| compound | symmetry | system | method | result |
|---|---|---|---|---|
| TaRhAu | I4mm | under biaxial strain of -3.6% in the (001) plane | vdW-DF2 | theoretical band gap 0.00 eV |
| FeCoAl2 | I41/amd | - | DFT (LDA) | transverse elastic wave velocity in the polycrystal 4.470 km/s; elastic-constant Debye temperature T_D 663.8 K |